Calculated properties

| Formula | Symmetry | Case | Functional | Remark | Surface formation energy [J m-2] |
|---|---|---|---|---|---|
| triclinic PtGe15Te8Se8 | P1 | (03-2) surface plane | DFT-r2SCAN | perhaps lowered by a distortion | 0.2 |
| rhombohedral In3Te2 | R-3m | (01-15) surface plane | DFT-r2SCAN | - | 0.2 |
| cubic InTa3 | Pm-3n | (111) surface plane | DFT-r2SCAN | - | 2.1 |
| Zn2Ta2O7 | Fd-3m | (211) surface | DFT-r2SCAN | perhaps lowered by a distortion | 0.8 |
| LaMgNi8B2 | P6/mmm | (10-11) surface, no spin | DFT-r2SCAN | - | 2.1 |
| orthorhombic Zr6Hf3O | Cmc21 | (150) surface plane | DFT-r2SCAN | - | 2.0 |
| rhombohedral VMgO3 | R-3 | (01-12) surface plane | DFT-r2SCAN | - | 1.2 |
| orthorhombic Al2Mg10Ba | Fmmm | (001) surface plane | DFT-r2SCAN | - | 0.8 |
| YNbSi | P4/nmm | (001) surface | DFT-PBEsol | - | 1.0 |
| tetragonal MnCa4O5 | I4/m | (001) surface plane | r²SCAN+U | - | 0.8 |
| hexagonal NiCo4Ho | P-6m2 | (11-20) surface plane | DFT-r2SCAN | - | 2.0 |
| hexagonal RuZrSi | P-62m | (11-21) surface plane | DFT-PBEsol | - | 2.2 |
| CaSb2O6 | P42/mnm | (101) surface | DFT-r2SCAN | - | 1.2 |
| monoclinic Hf4ON | P2/m | (111) surface plane | r²SCAN+rVV10 | - | 2.2 |
| monoclinic Al2Cu2Te3Se | C2 | (11-1) surface plane | r²SCAN+rVV10 | - | 0.5 |
| orthorhombic Ni2HfCe | Amm2 | (110) surface plane, non-spin-polarized | DFT-r2SCAN | - | 1.4 |
| Ba8Ga8O19 | C2/m | (001) surface | DFT-r2SCAN | perhaps lowered by a distortion | 1.0 |
| Sr16CrSi7O32 | P1 | (111) surface | DFT-r2SCAN | - | 0.9 |
| tetragonal Hf2Si | I4/mcm | (312) surface plane | DFT-PBEsol | - | 2.4 |
| monoclinic In2Te5 | C2/m | (20-1) surface plane | r²SCAN+rVV10 | - | 0.2 |
| Sc4SnO | C2/c | (20-1) surface | DFT-r2SCAN | - | 1.1 |
| cubic AgCu4Nd | F-43m | (311) surface plane | DFT-r2SCAN | - | 1.4 |
| half-Heusler MgLiP | - | (211) surface plane | r²SCAN+rVV10 | - | 1.2 |
| hexagonal GaNbZr | P63/mmc | (10-12) surface plane | r²SCAN+rVV10 | - | 2.3 |
| tetragonal Hf3Te2 | I4/mmm | (001) surface plane | r²SCAN+rVV10 | - | 0.2 |
| hexagonal Al3PdHf2 | P63/mmc | (21-30) surface plane | DFT-r2SCAN | - | 2.0 |
| cubic GaNb6Ta | Pm-3 | (221) surface plane | DFT-r2SCAN | - | 2.5 |
| hexagonal AlMn3Nb2 | P63/mmc | (11-23) surface plane | DFT-r2SCAN | - | 2.4 |
| hexagonal GaCu3Nb2 | P63/mmc | (11-22) surface plane | DFT-r2SCAN | - | 2.0 |
| vasilite (Pd16S7) | - | (321) surface plane | RPBE | - | 0.7 |
| orthorhombic La3B2N4 | Immm | (100) surface plane | r²SCAN+rVV10 | - | 1.5 |
| orthorhombic AlHf | Pnma | (011) surface plane | DFT-r2SCAN | - | 1.9 |